DFT results

Within r²SCAN, Rb3MoHO4 (I4/mcm) is found to have a total magnetic moment per atom of 0.0 μ_B/atom.